- gaseous Zr(OtBu)2, name: bis(tert-butoxo)zirconium: B2GP-PLYP-D3(BJ)//ωB97X-D3(BJ) relative electronic energy of the triplet (singlet = 0) 0.05 eV